Calculated properties

## D03-ordered Fe3Al, Al-site Cu (Cu_Al), 1 of 8 replaced
PBEsol results
unit-cell edge length a: 5.656 Å
average bond length at the dopant site (8 nearest neighbors): 2.423 Å
ΔV/V (per-atom volumes): -0.100 %

## L12 Ni3Fe in Pm-3m, Ni-site Mg (Mg_Ni), 1 of 24 replaced
PBEsol results
unit-cell edge length a: 3.508 Å
average bond length at the dopant site (12 nearest neighbors): 2.534 Å
ΔV/V (per-atom volumes): 1.611 %

## USiSe in I4/mmm, Bi substituting for Se, 10% Bi
PBEsol results
unit-cell edge length a: 3.883 Å
lattice parameter c: 15.89 Å
average bond length at the dopant site (5 nearest neighbors): 2.988 Å
ΔV/V (per-atom volumes): 1.732 %

## t-HfO2, Hf-site vanadium, 1 of 16 replaced
HSE06 results
unit-cell edge length a: 3.571 Å
lattice parameter c: 5.228 Å
average bond length at the dopant site (4 nearest neighbors): 1.813 Å
ΔV/V (per-atom volumes): 0.537 %

## BaAuGe in P2_13
r2SCAN results
unit-cell edge length a: 6.940 Å

## AgInSSe in I212121, Hg substituting for In, 1 in 8
r2SCAN results
unit-cell edge length a: 5.889 Å
unit-cell parameter b: 6.040 Å
lattice parameter c: 11.78 Å
average bond length at the dopant site (4 nearest neighbors): 2.605 Å
ΔV/V (per-atom volumes): -0.147 %

## RbKNaSb in P-3m1
HSE06 results
unit-cell edge length a: 5.675 Å
lattice parameter c: 11.39 Å

## TaW4Ge2Si8 in I4/mmm, Ga substituting for Ge, 25% Ga
r2SCAN results
unit-cell edge length a: 3.234 Å
lattice parameter c: 39.95 Å
average bond length at the dopant site (10 nearest neighbors): 2.718 Å
ΔV/V (per-atom volumes): 0.021 %

## Hf2Se in P6_3/mmc
r2SCAN results
unit-cell edge length a: 3.444 Å
lattice parameter c: 12.20 Å
mass density: 11.56 g/cm3
average nearest-neighbour interatomic distance: 2.752 Å
minimum distance between any two atoms: 2.752 Å
experiment: a = 3.44, c = 12.32 Å (anti-2Ha-NbS2 type)

## Au3Cu in Pm-3m, Ga substituting for Cu, 25% Ga
r2SCAN results
unit-cell edge length a: 4.030 Å
average bond length at the dopant site (12 nearest neighbors): 2.864 Å
ΔV/V (per-atom volumes): 1.506 %

## Ta2CrFe3 in R-3m
r2SCAN results
unit-cell edge length a: 4.823 Å
lattice parameter c: 12.14 Å

## LaAuZnAs2 in P3m1, In substituting for Zn, 1 in 9
r2SCAN results
unit-cell edge length a: 4.370 Å
lattice parameter c: 6.980 Å
average bond length at the dopant site (4 nearest neighbors): 2.732 Å
ΔV/V (per-atom volumes): 1.170 %

## Pt5Ni4, film with its surfaces parallel to the (001) planes, slab thickness ca. 8 Å, Miller indices {210} referred to the underlying cubic lattice
PBEsol results
unit-cell edge length a: 3.722 Å
unit-cell parameter b: 8.410 Å
average nearest-neighbour interatomic distance: 2.487 Å
vertical height h between the lowest and highest atoms: 6.235 Å

## TiNi2Al in P6_3/mmc
r2SCAN results
unit-cell edge length a: 3.988 Å
lattice parameter c: 7.583 Å

## MoTaS4 in P-6m2
r2SCAN+rVV10 results
unit-cell edge length a: 3.253 Å
lattice parameter c: 12.34 Å

## chalcopyrite AgGaSe2, Ga-site Fe (Fe_Ga), 25% Fe doping
HSE06 results
unit-cell edge length a: 6.015 Å
lattice parameter c: 11.09 Å
average bond length at the dopant site (4 nearest neighbors): 2.413 Å
ΔV/V (per-atom volumes): -0.212 %

## Fe3CoPt2Ni2 in Pmmm
PBEsol results
unit-cell edge length a: 3.652 Å
unit-cell parameter b: 3.673 Å
lattice parameter c: 7.187 Å

## NaLa2C3O9F in P-6m2, C-site Ge (Ge_C) (site 1 of 2), 1 of 9 replaced
HSE06 results
unit-cell edge length a: 5.184 Å
lattice parameter c: 8.657 Å
average bond length at the dopant site (3 nearest neighbors): 1.676 Å
ΔV/V (per-atom volumes): 3.109 %

## Heusler MnCo2Si in Fm-3m
PBEsol results
unit-cell edge length a: 5.560 Å
mass density: 7.764 g/cm3
average nearest-neighbour interatomic distance: 2.407 Å
avg. distance from Si to its 8 NNs: 2.407 Å
experiment: a = 5.654 Å (bulk)

## Ti2PtNiAl2 in P-6m2
r2SCAN results
unit-cell edge length a: 4.339 Å
lattice parameter c: 5.361 Å

## Sr5RhAg2 in P-1, Au substituting for Rh, 1 in 4
r2SCAN results
unit-cell edge length a: 7.541 Å
unit-cell parameter b: 8.434 Å
lattice parameter c: 9.950 Å
average bond length at the dopant site (6 nearest neighbors): 3.108 Å
ΔV/V (per-atom volumes): 1.475 %

## orthorhombic Cu2ZnSiSe4, Si-site Ga (Ga_Si), 1 of 4 replaced
r2SCAN results
unit-cell edge length a: 7.733 Å
unit-cell parameter b: 6.799 Å
lattice parameter c: 6.475 Å
average bond length at the dopant site (4 nearest neighbors): 2.406 Å
ΔV/V (per-atom volumes): 0.704 %

## Zn8NiP15 in P1
r2SCAN results
unit-cell edge length a: 7.229 Å
unit-cell parameter b: 7.560 Å
lattice parameter c: 8.841 Å

## VNiSi in P3m1
r2SCAN results
unit-cell edge length a: 3.799 Å
lattice parameter c: 9.742 Å